DFT results

optB88-vdW//rev-vdW-DF2 run on Al(C₂H₅)₃I adsorbed on Al-terminated γ-TiAl(110) (remark: the same calculation in rev-vdW-DF2 missed its lab check) finished: reaction energy to form it from solid aluminum and gaseous CH₄, HI and H₂ = 1.60 eV
r2SCAN+rVV10 run on Ni5 cluster adsorbed on clean TiN(100), most stable structure located, not reacted with the substrate (remark: this method missed its lab check) finished: energy per atom to break the cluster up completely into isolated adatoms on the surface = 1.03 eV, detachment energy of one atom to an isolated adatom = 1.56 eV, E_form per atom (vs. bulk metal) = 1.16 eV, E_b/n relative to isolated gas-phase atoms (positive = bound) = 3.69 eV, splitting energy into 3-atom + 2-atom adsorbed clusters = 1.87 eV